Simulation summary

Al3Mn2Th (P6/mmm, hexagonal) by r2SCAN -> calculated VBM–CBM gap 0.00 eV
SnMgLi (P-62m, hexagonal) by PBEsol -> density 3.88 g cm⁻³, electronic DOS g(E_F) 0.16 per eV per atom
TlCuHfSe3 (Cmcm) by r2SCAN -> electron density-of-states effective mass 1.21 m_e, electron effective mass in the lightest direction 0.24 m_e, electron effective mass in the heaviest direction 4.35 m_e, energy of the next band above the CBM at the same k-point, relative to the CBM 0.14 eV, hole DOS mass 1.30 m_e, hole effective mass in the lightest direction 0.24 m_e
tetragonal palladium oxide (P4_2/mmc, tetragonal) by r2SCAN -> density 8.13 g cm⁻³, E_hull (compound itself excluded from the hull) -128 meV atom⁻¹, cohesive energy (E_coh) 4.06 eV atom⁻¹, electronic DOS g(E_F) 0.19 per eV per atom; vs measured: density = 8.2 g/cm³, cohesive energy = 741 kJ/mol (heats of formation)
half-Heusler CoTiAs by r2SCAN -> magnetic moment 0.00 μ_B/atom
Cr2Se2S (C2/m, monoclinic) by r2SCAN -> enthalpy of formation -0.86 eV atom⁻¹
KI5O13 (C2, monoclinic) by PBEsol -> density 4.80 g cm⁻³
ZrSiSb (P4/nmm, tetragonal) by r2SCAN+rVV10, from the optical spectrum -> Drude plasma frequency 4.36 eV
thorium oxycarbonate (Pmm2, orthorhombic) by r2SCAN+rVV10 -> static dielectric constant 10.1
IrRhP (F-43m, cubic) by r2SCAN -> flat-surface absorptance averaged over the solar spectrum 38 %, localised surface plasmon Q factor (−ε_1/ε_2) for 800 nm light 0.69, optical reflectivity at a wavelength of 800 nm 61 %, daylight transmittance at a film thickness of 10 nm 29 %, reflectance contrast between polarisations at 800 nm 0 points, intermediate principal plasma energy normalized to the largest 1
Cs2HfS3 (Cmcm) by r2SCAN+rVV10 -> static dielectric constant 8.8
H3F6N (P1, triclinic) by HSE06 -> calculated direct band gap 9.25 eV